First-principles data

* freestanding anatase (I41/amd) TiO2 (001) slab with 6 cation layers, (2×2) cell, 3 H2O(ads)/57 Å² on each side: one-shot HSE06 on r2SCAN+rVV10 orbitals and geometries (remark: not checked against measurements; sensitive to the arrangement of H) ΔIP vs. bare film (bulk VBM reference, mean of both surfaces) -0.09 eV
* CaF2 (Fm-3m), fluorite-type structure, in tension along [100], other stresses relaxed: r²SCAN (remark: past the first instability in r2SCAN) transverse strain along [010] at 27.5% tensile strain -2.7 %, transverse strain along [010] at 30% tensile strain -2.6 %, transverse strain along [010] at 32.5% tensile strain -2.4 %, transverse strain along [010] at 35% tensile strain -2.1 %, transverse strain along [010] at 37.5% tensile strain -1.8 %, transverse strain along [010] at 40% tensile strain -1.5 %
* clean AlN(10-10), surface Al atom (bonded to 3 N, and to Cl of the adsorbate; 0.1 Å below the adsorbate-free surface's top heavy atom) beside reacted BCl3 (split into BCl2 (on Al and N) and Cl (on Al)), adsorbed at an areal density of 1.08/nm²: HSE06 ΔSCF on r2SCAN+rVV10 geometries (remark: its lab check passed, but had no case like this; its calibration, in a metal, may not carry over; other products may be lower) Al 2p3/2 core-level binding energy (CLBE, from the surface's pre-adsorption vacuum level, aligned to one measured peak) 79.27 eV
* a-HfAl2O5, reaction Al-O + NH3 → Al-NH2 + H-O of one molecule with one Al-O bond, product structure, from one representative bond of length 1.82 Å between the attacked Al (bound to 5 O) and the departing O (bound to 3 Al, at 98° and 132° to the bond): r2SCAN+rVV10 (remark: a learned potential made the glass; other bonds change too; the attacked bond doesn't fully break) Bader effective charge of the Al being attacked 2.50 e, QTAIM charge of the leaving O atom -1.51 e, q_Bader(N of the molecule) -1.48 e, QTAIM charge of the transferred H atom 0.64 e
* gas-phase dissociative ionization e⁻ + Si(OH)(OEt)2 → Si(OH)(OEt)⁺ + OEt + 2 e⁻: B2GP-PLYP-D3(BJ)//ωB97X-D3(BJ) (remark: not checked against measurements; a structure keeps a stray imaginary mode) reaction threshold energy from thermochemistry at 0 K 11.40 eV
* amorphous In-Ga-O with In:Ga = 1:5, O atom (bonded to 3 Ga; 2.69 Å from the defect) at an O vacancy (charge 0; the missing O was bonded to 3 Ga; nearest metals Ga at 1.5 Å, Ga at 1.8 Å, Ga at 2.1 Å, Ga at 3.2 Å and Ga at 3.5 Å): r²SCAN (remark: not checked against measurements; a learned potential made the glass; with the core hole its sign may differ) initial-state O 1s core-level shift (CLS) from the mean O binding energy in the defect-free film -0.10 eV, initial-state chemical shift of the O 1s XPS binding energy from the same atom's defect-free value -0.15 eV
* clean RuAl(110), surface Ru atom (bonded to 6 Al and 4 Ru, and to C and Al of the adsorbate; 0.2 Å above the adsorbate-free surface's top heavy atom) beside intact adsorbed AlEt3, adsorbed at an areal density of 1.00/nm²: r2SCAN+rVV10 shortest Ru-Al bond distance 2.57 Å, distance from Ru to its farthest bonded Al neighbor 2.70 Å, Ru-Ru bond length (min) 2.90 Å, largest bonded Ru–Ru distance 3.09 Å, Ru(surface)-C(adsorbate) bond distance 2.32 Å, Ru(surface)-Al(adsorbate) bond distance 2.50 Å
* Y-for-Hf substitution at the (100)-plane 180° ferroelectric domain wall in o-phase (Pca2_1) HfO2, same tetragonal distortion in both domains, no polar-layer offset, q = -1, defect at nonpolar parent coordinates (0, 0, 0), 51 Å² of DW per defect, DW motion without O leaving its cation tetrahedron: r2SCAN on r2SCAN+rVV10 geometries (remark: not checked against measurements; depends on the cell's width) Eb of the pristine domain wall (same wall area) 0.321 eV
* the gas-phase dissociation MoOF2 → MoF2 + O: CCSD(T)//ωB97X-D3(BJ) (remark: not checked against measurements; some of this molecule's thresholds have a large triples correction) bond dissociation energy D_0 6.87 eV
* La-doped HfO2/SiO2 on Si(001), O atom (bonded to 1 Si at 1.59 Å and 1 Hf at 1.99 Å with an angle of 140°; 2.5 Å into the amorphous SiO2 from the SiO2/HfO2 interface nearest the channel's lower face) in a stack: HSE (remark: one small model of the interface) ground-state intrinsic atomic orbital (IAO) charge on the oxygen atom -0.87 e
* Ir(OH)⁻(g) → Ir(g) + OH⁻(g): ωB97M-V//ωB97X-D3(BJ) (remark: not checked against measurements; a ground state's spin is unsure) ΔE_diss(0 K) 2.82 eV
* bare Mo(110), one impact of a neutral 15 eV Ar atom, incident along the normal, aimed at a point 0.1 Å from the highest Mo atom, on a line that passes 0.10 Å from Mo at the top and 1.47 Å from Mo 2.1 Å below the top, slab at 0 K: RPBE molecular dynamics (remark: not checked against measurements; one trajectory, not a mean) kinetic energy Ek of Ar after scattering from the surface 4.65 eV, fraction of incident energy retained by the reflected Ar 31.0 %